Computed values

MoSeTe (Pnma) was studied in r²SCAN+D3(BJ)-ATM, where its calculated electronic band gap equals 1.01 eV.
Within DFT (r2SCAN), neutral interstitial O in ordered Sn0.5Ge0.25Si0.25 (P3m1) (vs. pure elements, 32 atoms/cell) is found to have an E_f of -2.31 eV.
The (110) surface plane of Heusler LiAg2Sn (film 6.9 angstroms in thickness) was studied in DFT (PBE), where its mean density of states in a window of roughly ±0.2 eV centred on E_F equals 0.396 states/eV per atom.
Within LDA (VWN), the (111) surface of delta′-LiAl3 (Pm-3m) (6.9 Å film) (remark: doubtful) is found to have a mean density of states in a window of roughly ±0.2 eV centred on E_F of 0.550 states/eV per atom.